{"formula": "CoIrNiSi6", "sg": "P3m1", "xc": "DFT (PBEsol)", "formation energy [eV/atom]": -0.53}
{"formula": "HgLa2Rh3", "sg": "R-3m, No. 166", "xc": "r²SCAN+D3(BJ)-ATM", "formation energy [eV/atom]": -0.62}
{"formula": "Fe7GaN2", "sg": "P4/mmm", "xc": "SCAN", "remark": "doubtful", "formation energy [eV/atom]": -0.15}
{"formula": "Ga3LaNi", "sg": "I4mm, No. 107", "xc": "PET-OMat-S (machine-learned potential)", "formation energy [eV/atom]": -0.63}
{"formula": "BHf5Sn3", "sg": "P63/mcm, No. 193", "xc": "SevenNet-0 (machine-learned potential)", "formation energy [eV/atom]": -0.57}
{"formula": "stannous chloride", "sg": "P-3m1, No. 164", "xc": "LAK", "remark": "doubtful: it includes the strain energy of another functional's geometry", "formation energy [eV/atom]": -1.15, "measured": "SnCl2 (Pnma): formation enthalpy = -333 kJ/mol, or -1.15 eV/atom (298 K)"}
{"formula": "Mo5TaTi2", "sg": "P42/mmc, No. 131", "xc": "PET-MAD-S 1.6 (machine-learned potential)", "formation energy [eV/atom]": -0.13}
{"formula": "GaTi5", "sg": "Cmmm, No. 65", "xc": "DFT (PBEsol)", "formation energy [eV/atom]": -0.22}
{"formula": "CoGeNi2", "sg": "F-43m, No. 216", "xc": "DFT-LDA", "formation energy [eV/atom]": -0.22}
{"formula": "barium hexaboride", "sg": "Pm-3m, No. 221", "xc": "DFT-LDA", "formation energy [eV/atom]": -0.44, "measured": "formation enthalpy = -79.6 kcal/mol (298 K)"}
{"formula": "As2CaO8Ti", "sg": "C2/m, No. 12", "xc": "WC", "remark": "doubtful: it includes the strain energy of another functional's geometry", "formation energy [eV/atom]": -1.98}
{"formula": "Ba2Se6SrW", "sg": "C2/m, No. 12", "xc": "DFT (PBEsol)", "formation energy [eV/atom]": -1.18}
{"formula": "HfPtSSe3", "sg": "Cm", "xc": "DFT-LDA", "remark": "doubtful: it includes the strain energy of another functional's geometry", "formation energy [eV/atom]": -0.88}
{"formula": "AuInPdZr", "sg": "F-43m, No. 216", "xc": "PET-OMat-S (machine-learned potential)", "formation energy [eV/atom]": -0.58}
{"formula": "Cd4Hg2S5Se", "sg": "P3m1, No. 156", "xc": "PET-OMat-S (machine-learned potential)", "formation energy [eV/atom]": -0.48}
{"formula": "MoS6TaW", "sg": "Cm, No. 8", "xc": "mBEEF", "remark": "doubtful: it includes the strain energy of another functional's geometry", "formation energy [eV/atom]": -0.87}
{"formula": "Ru2PtNiAl4", "sg": "P4mm", "xc": "PET-OMat-S (machine-learned potential)", "formation energy [eV/atom]": -0.76}
{"formula": "AgLuTe2", "sg": "R-3m", "xc": "vdW-DF-cx", "remark": "doubtful: it includes the strain energy of another functional's geometry", "formation energy [eV/atom]": -0.76}
{"formula": "CrHf8", "sg": "I4/mmm, No. 139", "xc": "mBEEF", "remark": "doubtful: it includes the strain energy of another functional's geometry", "formation energy [eV/atom]": 0.20}
{"formula": "NZn6", "sg": "P-31m, No. 162", "xc": "DFT (PBEsol)", "formation energy [eV/atom]": 0.23}
{"formula": "Ag2HgS3SeSn", "sg": "Pm, No. 6", "xc": "DFT (PBEsol)", "formation energy [eV/atom]": -0.16}
{"formula": "Ca2CoO6W", "sg": "Fm-3m, No. 225", "xc": "DFT (r2SCAN)", "formation energy [eV/atom]": -2.52}
{"formula": "FeNaP2Ru", "sg": "I-4m2, No. 119", "xc": "RPA@r²SCAN", "formation energy [eV/atom]": -0.46}
{"formula": "Pd2Si4Zr3", "sg": "C2/m, No. 12", "xc": "DFT (r2SCAN)", "formation energy [eV/atom]": -0.87}
{"formula": "MnZrO3", "sg": "R3c", "xc": "MS2", "remark": "doubtful: it includes the strain energy of another functional's geometry", "formation energy [eV/atom]": -2.80}
{"formula": "Sc5Co4Si", "sg": "P4/mmm", "xc": "mBEEF", "remark": "doubtful: it includes the strain energy of another functional's geometry", "formation energy [eV/atom]": -0.44}
{"formula": "Co5Cu7", "sg": "Cmmm, No. 65", "xc": "hybrid DFT (HSE06)", "remark": "doubtful", "formation energy [eV/atom]": -0.01}
{"formula": "InPt2Ti2", "sg": "P4/mbm, No. 127", "xc": "PET-OMat-S (machine-learned potential)", "formation energy [eV/atom]": -0.78}
{"formula": "PtS3Se3Zr2", "sg": "R3, No. 146", "xc": "rev-vdW-DF2", "formation energy [eV/atom]": -1.09}
{"formula": "C12H16Cl2CuN4O8", "sg": "P-1", "xc": "r²SCAN+D3(BJ)", "formation energy [eV/atom]": -0.17}
{"formula": "CrRh5", "sg": "P4/mmm", "xc": "DFT (r2SCAN)", "formation energy [eV/atom]": 0.01}
{"formula": "HfPd2NiGe2", "sg": "P-4m2", "xc": "DFT (PBEsol)", "formation energy [eV/atom]": -0.37}